DFT results

In2AlGaNSb3 (Pmm2) by r2SCAN+SOC (remark: doubtful: the cell and its end members may not have kept one structure) => mixing enthalpy with respect to Pmm2 In2Al2NSb3 and Pmm2 In2Ga2NSb3 37.19 meV atom⁻¹